| compound | space group | method | result |
|---|---|---|---|
| α-MnSe | Fm-3m | r²SCAN | mean electron mass 1.20 m_e |
| Sr3Au2Ga4 | C2/m | r²SCAN | reflectance (450 nm) 49 %; reflectance (550 nm) 60 %; reflectance (633 nm) 65 %; reflectance (650 nm) 66 % |
| Y2NiCu4Ga3 | P-4m2 | r²SCAN | electrons per atom (filled shells, Ga 4s) 1.3; band centre from the Fermi level (filled shells, Ga 4s) -6.80 eV; electrons per atom (filled shells, Ga 4p) 2.7; band centre from the Fermi level (filled shells, Ga 4p) -2.76 eV |
| U2Cm3O10 | Cm | r2SCAN+U | electron mass (at 3° from the normal to the ab plane) 4.6 m_e; electron mass (along b) 5.0 m_e |